Computed values

TaBeB [I4_1md, #109] by r2SCAN => transport spin polarization (negative if minority spins dominate) 0.00 %, min. plasma freq. over all directions 2.08 eV, maximum plasma frequency over all directions 2.23 eV, ρλ 70.4 10⁻¹⁶ Ω m², resistivity–mean free path product along the most favorable axis 69.4 10⁻¹⁶ Ω m², product of bulk resistivity and mean free path along the least favourable axis 72.3 10⁻¹⁶ Ω m²
CuTe [Fm-3m] by r²SCAN+rVV10 => transport spin polarization (negative if minority spins dominate) 0.00 %, Fermi velocity (RMS average) 9.84 10⁵ m/s, min. plasma freq. over all directions 7.81 eV, ρλ 8.2 10⁻¹⁶ Ω m², resistivity–mean free path product along the most favorable axis 8.2 10⁻¹⁶ Ω m², product of bulk resistivity and mean free path along the least favourable axis 8.2 10⁻¹⁶ Ω m²